Simulation summary

InGa₂AsBi₂ [#119] was studied in DFT-r2SCAN, where its formation energy equals -0.10 eV/atom.
SnZrSr₂O₆ [#6] was studied in DFT-r2SCAN, where its formation energy equals -2.87 eV/atom.
Within PET-OMat-S (machine-learned potential), Cr₆Ta₃ZrHf₂ [#65] is found to have a lowest optical-branch frequency at the BZ center (negative for an imaginary mode) of 85.04 cm-1.
Within DFT-PBEsol, Mo₂BaO₄ [#74] is found to have a lowest optical-branch frequency at the BZ center (negative for an imaginary mode) of -252.2 cm-1.
Within DD-r²SCANH, K2Ca2BiAs [P4mm] (-0.75% biaxial strain in the (001) plane) is found to have a calculated lowest direct bandgap of 2.253 eV.
ZnYP [#187] was studied in DFT-HSE06, where its formation energy equals -0.91 eV/atom.
AlAcF₆ [#166] (at p = 8 GPa) was studied in DFT-r2SCAN, where its V/N equals 11.5 Å³ per atom.
ilmenite-type SnZnO₃ [#148] (+3% biaxial strain parallel to (0001)) was studied in DFT-r2SCAN, where its out-of-plane strain ε⊥ for the (0001) orientation equals -2.490 %.
cubic perovskite BaSiO₃ was studied in DFT-HSE06 (remark: doubtful), where its direction-averaged hole mass mh (harmonic mean) equals 0.643 m₀.
CaRbH₂F [#123] (uniaxial [100] strain of +1.6%, laterally clamped) was studied in PET-MAD-S 1.6+D3(BJ) (machine-learned potential), where its E_strain equals 0.911 meV/atom and its stress along the uniaxial loading direction (positive for tension) equals 0.994 GPa.
TiCo [#123] (lattice fixed to that of CoMn) was studied in DFT-PBEsol, where its calculated band gap equals 0.00 eV. In experiments on unstrained TiCo (Pm-3m), the band gap is 0 eV (a metal, no gap).
Ga₂PdCaSi [#44] was studied in AM05 (remark: doubtful: it includes the strain energy of another functional's geometry), where its formation energy equals -0.62 eV/atom.
Within DFT-r2SCAN, ordered K₀.₂Na₀.₈F [#166] is found to have a V/N of 13.3 Å³ per atom.
Within mBEEF, Ti₄CSb₂N [#164] is found to have a D(E) averaged from about 0.2 eV below to about 0.2 eV above EF of 0.568 states/eV per atom.
Within DD-RSH-CAM, CdS [#160] (+0.75% biaxial strain parallel to (0001)) is found to have a calculated band gap of 2.64 eV. Experiment gives unstrained CdS (P63mc) a band gap of 2.42 eV (bulk).
MgHg3SeTe3 [Amm2] was studied in optPBE-vdW, where its formation energy equals -0.28 eV/atom.
AlCdSbSe [#160] was studied in DFT-HSE06, where its formation energy equals -0.55 eV/atom.
Pt₂Nb [#71] (-0.8% biaxial strain parallel to (001)) was studied in DFT-PBEsol, where its D(E) averaged from about 0.2 eV below to about 0.2 eV above EF equals 0.510 states/eV per atom, its mean Fermi velocity ⟨vF⟩ equals 6.446 10⁵ m/s, its E_strain equals 3.229 meV/atom and its mean in-plane normal stress in the tension-positive convention equals -4.281 GPa.
Within SevenNet-0 (machine-learned potential), BiZnSrNa [#216] is found to have a lowest optical-branch frequency at the BZ center (negative for an imaginary mode) of 48.22 cm-1.
In4GaP4As [Imm2] (on the lattice of In4GaP4Sb) was studied in DFT-HSE06, where its calculated band gap equals 0.94 eV.
Within rSCAN, thortveitite-type Sc₂Ge₂O₇ (remark: doubtful: it includes the strain energy of another functional's geometry) is found to have a formation energy of -2.79 eV/atom.
Cs3Rb5S4 [Pm] was studied in DFT-HSE06, where its lowest optical-branch frequency at the BZ center (negative for an imaginary mode) equals 27.05 cm-1.
NaGeP [#156] was studied in DFT-PBEsol, where its V/N equals 21.5 Å³ per atom.
Within DFT-PBEsol, Mg5Au3 [Cmmm] is found to have a V/N of 18.1 Å³ per atom.
CuKH₂ [#12] (uniaxially strained by +2% along [001]) was studied in DFT-PBEsol, where its V/N equals 15.7 Å³ per atom.
Within SCAN, LaLi₂AgP₂ [#164] is found to have a V/N of 18.2 Å³ per atom.
Within DFT-HSE06, Cu₄Ni₆LuLa [#191] is found to have a D(E) averaged from about 0.4 eV below to about 0.4 eV above EF of 0.405 states/eV per atom, an ω_max(Γ) of the simulation cell of 309.3 cm-1 and a mixing enthalpy with respect to P6/mmm LaNi₃Cu₂ and P6/mmm LuNi₃Cu₂ of 3.527 meV/atom.
Within DFT-r2SCAN, B₃P₂N [#156] is found to have a CBM effective mass of 0.51 m₀.
Within DFT-r2SCAN, Mg4TeSe3 [Pm-3m] (+2% biaxial strain in the (111) plane, other dimensions held) is found to have an E_strain of 7.926 meV/atom and a mean in-plane normal stress in the tension-positive convention of 2.758 GPa.
wurtzite InAs (uniaxially strained by -1% along [112̄0]) was studied in DFT-PBEsol, where its E_strain equals 0.702 meV/atom and its stress along the uniaxial loading direction (positive for tension) equals -0.704 GPa.
La2CaAl [P4mm] was studied in DFT-HSE06, where its calculated band gap equals 0.00 eV.
Within DFT-r2SCAN, TiMoN [Pmn21] is found to have a V/N of 12.0 Å³ per atom.